{"compound": "the gas-phase silylation TaBr5 + Si2H6 → Ta(SiH3)Br4 + SiH3Br", "method": "PW6B95-D3(BJ) on a saddle from the learned potential OrbMol-v2", "remark": "not checked against measurements; DFT didn't confirm this saddle", "electronic energy of the singlet transition state relative to the separated reactants [kJ/mol]": 102.3}
{"compound": "gas-phase reaction MoO2Br2 + SiH(OSiH3)3 → Mo(OSi(OSiH3)3)(OH)Br2", "system": "second reactant: a molecular model of a hydride; surface modeled: silica", "method": "ωB97M-V on a saddle from the learned potential OrbMol-v2", "remark": "not checked against measurements; DFT didn't confirm this saddle", "transition-state electronic energy relative to the separated reactants (triplet path) [kJ/mol]": 211.2}
{"compound": "gas-phase reaction between Ta(CH3)3Cl2 and atomic H yielding Ta(CH3)3Cl and HCl by abstraction", "method": "r2SCAN-D4 on a saddle from the learned potential OrbMol-v2", "remark": "not checked against measurements; DFT didn't confirm this saddle; strong spin-orbit coupling is left out", "ΔE_el(TS) vs. isolated reactants for the S = 1/2 path [kJ/mol]": -16.8}
{"compound": "gas-phase ligand exchange RuCp2 + Al(CH3)3 → Ru(CH3)Cp + Al(CH3)2Cp", "method": "PBE0-D3(BJ) on a saddle from the learned potential OrbMol-v2", "remark": "not checked against measurements; DFT didn't confirm this saddle", "E_el(TS) − E_el(separated reactants) for singlet step 1 of 2 [kJ/mol]": 136.7}
{"compound": "gas-phase ligand exchange Ir(C2H4)2Cp + Al(CH3)3 → Ir(C2H4)2(CH3) + Al(CH3)2Cp", "method": "ωB97M-V on a saddle from the learned potential OrbMol-v2", "remark": "not checked against measurements; DFT didn't confirm this saddle", "E_el(TS) − E_el(separated reactants) for singlet step 1 of 2 [kJ/mol]": 140.6}
{"compound": "insertion channel of the gas-phase SiCl2 + TiI4 reaction leading to Ti(SiCl2I)I3", "method": "PBE0-D3(BJ) on a saddle from the learned potential OrbMol-v2", "remark": "not checked against measurements; DFT didn't confirm this saddle", "E_el(TS) − E_el(separated reactants) for singlet step 1 of 2 [kJ/mol]": -36.9, "E_el(TS) − E_el(separated reactants) for singlet step 2 of 2 [kJ/mol]": -96.7}
{"compound": "gas-phase oxidative addition of SiH4 to Pt(PF3)3 to form PtH(SiH3)(PF3)3", "method": "PW6B95-D3(BJ) on a saddle from the learned potential OrbMol-v2", "remark": "not checked against measurements; DFT didn't confirm this saddle", "E_el(TS) − E_el(separated reactants) for singlet step 2 of 2 [kJ/mol]": -13.4}
{"compound": "gas-phase oxygen transfer Ru(C2H5)Cp(CO) + N2O → RuO(C2H5)Cp(CO) + N2", "method": "PBE0-D3(BJ) on a saddle from the learned potential OrbMol-v2", "remark": "not checked against measurements; DFT didn't confirm this saddle", "transition-state electronic energy relative to the separated reactants (triplet path, step 2 of 2) [kJ/mol]": 114.0}
{"compound": "the gas-phase ligand exchange RhCl3 + Si2H6 → RhHCl2 + SiH3SiH2Cl", "method": "PW6B95-D3(BJ) on a saddle from the learned potential OrbMol-v2", "remark": "not checked against measurements; DFT didn't confirm this saddle; a ground state's spin is unsure", "electronic energy of the singlet transition state relative to the separated reactants [kJ/mol]": -134.4}
{"compound": "gas-phase oxidative addition of NH3 to RhCl3 to form RhH(NH2)Cl3", "method": "PBE0-D3(BJ) on a saddle from the learned potential OrbMol-v2", "remark": "not checked against measurements; DFT didn't confirm this saddle; a ground state's spin is unsure", "electronic energy of the singlet transition state relative to the separated reactants [kJ/mol]": 108.4}
{"compound": "the gas-phase insertion HfCl4 + SiF2 → Hf(SiClF2)Cl3", "method": "r2SCAN-D4 on a saddle from the learned potential OrbMol-v2", "remark": "not checked against measurements; DFT didn't confirm this saddle", "E_el(TS) − E_el(separated reactants) for singlet step 2 of 2 [kJ/mol]": -44.9}
{"compound": "gas-phase oxidative addition Ru(C2H5)Cp(CO) + H2 → RuH2(C2H5)Cp(CO)", "method": "r2SCAN-D4 on a saddle from the learned potential OrbMol-v2", "remark": "not checked against measurements; DFT didn't confirm this saddle", "E_el(TS) − E_el(separated reactants) for singlet step 2 of 2 [kJ/mol]": -57.7}
{"compound": "gas-phase ligand exchange Rh(acac)(cod) + Al(CH3)3 → Rh(CH3)(cod) + Al(acac)(CH3)2", "system": "acac: acetylacetonate, cod: 1,5-cyclooctadiene", "method": "ωB97M-V on a saddle from the learned potential OrbMol-v2", "remark": "not checked against measurements; DFT didn't confirm this saddle", "E_el(TS) − E_el(separated reactants) for singlet step 1 of 2 [kJ/mol]": -70.0}
{"compound": "gas-phase reaction between RuOF4 and atomic H yielding RuOF3 and HF by abstraction", "method": "ωB97M-V on a saddle from the learned potential OrbMol-v2", "remark": "not checked against measurements; DFT didn't confirm this saddle", "ΔE_el(TS) vs. isolated reactants for the S = 1/2 path [kJ/mol]": 41.7}
{"compound": "gas-phase ligand exchange CoCp(CO)2 + AlH3 → CoH(CO)2 + AlH2Cp", "method": "ωB97M-V on a saddle from the learned potential OrbMol-v2", "remark": "not checked against measurements; DFT didn't confirm this saddle", "E_el(TS) − E_el(separated reactants) for singlet step 1 of 2 [kJ/mol]": 26.2}
{"compound": "gas-phase reaction NH3 + Si(OH)3(Si(OH)3) → SiH(OH)3 + Si(OH)3(NH2)", "system": "second reactant: a molecular model of an oxygen vacancy, which is an Si-Si bond; surface modeled: silica", "method": "r2SCAN-D4 on a saddle from the learned potential OrbMol-v2", "remark": "not checked against measurements; DFT didn't confirm this saddle", "E_el(TS) − E_el(separated reactants) for singlet step 2 of 2 [kJ/mol]": 43.5}
{"compound": "gas-phase oxidative addition of H2 to IrCl3 to form IrH2Cl3", "method": "ωB97M-V on a saddle from the learned potential OrbMol-v2", "remark": "not checked against measurements; DFT didn't confirm this saddle; strong spin-orbit coupling is left out", "E_el(TS) − E_el(separated reactants) for singlet step 1 of 2 [kJ/mol]": 9.5}
{"compound": "insertion channel of the gas-phase SiH2 + IrH(CO)4 reaction leading to Ir(SiH3)(CO)4", "method": "PW6B95-D3(BJ) on a saddle from the learned potential OrbMol-v2", "remark": "not checked against measurements; DFT didn't confirm this saddle", "electronic energy of the singlet transition state relative to the separated reactants [kJ/mol]": -14.8}
{"compound": "gas-phase oxidative addition of CH3OH to CuCl to form CuH(CH3O)Cl", "method": "r2SCAN-D4 on a saddle from the learned potential OrbMol-v2", "remark": "not checked against measurements; DFT didn't confirm this saddle", "electronic energy of the singlet transition state relative to the separated reactants [kJ/mol]": 39.4}
{"compound": "gas-phase ligand-exchange reaction SiHCl3 + Zn(C2H5)2 → SiCl3CH2CH3 + ZnH(C2H5)", "method": "PBE0-D3(BJ) on a saddle from the learned potential OrbMol-v2", "remark": "not checked against measurements; DFT didn't confirm this saddle", "electronic energy of the singlet transition state relative to the separated reactants [kJ/mol]": 260.1}
{"compound": "the gas-phase protolysis ScCp3 + HCl → ScCp2Cl + CpH", "method": "PW6B95-D3(BJ) on a saddle from the learned potential OrbMol-v2", "remark": "not checked against measurements; DFT didn't confirm this saddle", "electronic energy of the singlet transition state relative to the separated reactants [kJ/mol]": 0.5}
{"compound": "the gas-phase addition MoO2Cl2 + CH4 → Mo(CH3O)(OH)Cl2", "method": "ωB97M-V on a saddle from the learned potential OrbMol-v2", "remark": "not checked against measurements; DFT didn't confirm this saddle", "electronic energy of the singlet transition state relative to the separated reactants [kJ/mol]": 326.5}
{"compound": "the gas-phase abstraction SiH3N(CH3)2 + O → SiH2N(CH3)2 + OH", "method": "ωB97M-V on a saddle from the learned potential OrbMol-v2", "remark": "not checked against measurements; DFT didn't confirm this saddle", "transition-state electronic energy relative to the separated reactants (triplet path) [kJ/mol]": -7.6}
{"compound": "gas-phase ligand-exchange reaction WCl6 + BH3 → WHCl5 + BH2Cl", "method": "PBE0-D3(BJ) on a saddle from the learned potential OrbMol-v2", "remark": "not checked against measurements; DFT didn't confirm this saddle", "E_el(TS) − E_el(separated reactants) for singlet step 2 of 2 [kJ/mol]": -40.6}
{"compound": "gas-phase ligand-exchange reaction SiCl(CH3)3 + Zn(C2H5)2 → SiCl(CH2CH3)(CH3)2 + Zn(C2H5)(CH3)", "method": "PW6B95-D3(BJ) on a saddle from the learned potential OrbMol-v2", "remark": "not checked against measurements; DFT didn't confirm this saddle", "electronic energy of the singlet transition state relative to the separated reactants [kJ/mol]": 151.6}
{"compound": "gas-phase ligand exchange Cu(acac)2 + AlCl3 → Cu(acac)Cl + Al(acac)Cl2", "system": "acac: acetylacetonate", "method": "ωB97M-V on a saddle from the learned potential OrbMol-v2", "remark": "not checked against measurements; DFT didn't confirm this saddle", "ΔE_el(TS) vs. isolated reactants for the S = 1/2 path [kJ/mol]": -123.1}
{"compound": "formation of Nb(CH3)3Cl and SiH3Cl from Nb(CH3)3Cl2 and SiH3 via gas-phase abstraction", "method": "PW6B95-D3(BJ) on a saddle from the learned potential OrbMol-v2", "remark": "not checked against measurements; DFT didn't confirm this saddle", "ΔE_el(TS) vs. isolated reactants for the S = 1/2 path [kJ/mol]": -66.3}
{"compound": "the gas-phase insertion MoO2I2 + SiF2 → MoO2(SiF2I)I", "method": "r2SCAN-D4 on a saddle from the learned potential OrbMol-v2", "remark": "not checked against measurements; DFT didn't confirm this saddle", "E_el(TS) − E_el(separated reactants) for singlet step 1 of 2 [kJ/mol]": -19.9, "E_el(TS) − E_el(separated reactants) for singlet step 2 of 2 [kJ/mol]": -81.5}
{"compound": "gas-phase ligand exchange Ru(Me-amd)2(CO)2 + AlH3 → RuH(Me-amd)(CO)2 + AlH2(Me-amd)", "system": "Me-amd: N,N'-dimethylacetamidinate", "method": "PBE0-D3(BJ) on a saddle from the learned potential OrbMol-v2", "remark": "not checked against measurements; DFT didn't confirm this saddle", "E_el(TS) − E_el(separated reactants) for singlet step 2 of 2 [kJ/mol]": -209.1}
{"compound": "gas-phase oxidative addition of Si2H6 to MoBr4 to form Mo(SiH3)2Br4", "method": "r2SCAN-D4 on a saddle from the learned potential OrbMol-v2", "remark": "not checked against measurements; DFT didn't confirm this saddle", "E_el(TS) − E_el(separated reactants) for singlet step 2 of 2 [kJ/mol]": 95.0}
{"compound": "gas-phase ligand-exchange reaction MoCl4 + Al(CH3)3 → Mo(CH3)Cl3 + Al(CH3)2Cl", "method": "r2SCAN-D4 on a saddle from the learned potential OrbMol-v2", "remark": "not checked against measurements; DFT didn't confirm this saddle", "transition-state electronic energy relative to the separated reactants (triplet path, step 2 of 2) [kJ/mol]": -84.4}
{"compound": "gas-phase ligand exchange IrCp(CO)2 + AlH3 → IrH(CO)2 + AlH2Cp", "method": "r2SCAN-D4 on a saddle from the learned potential OrbMol-v2", "remark": "not checked against measurements; DFT didn't confirm this saddle", "E_el(TS) − E_el(separated reactants) for singlet step 2 of 2 [kJ/mol]": -60.2}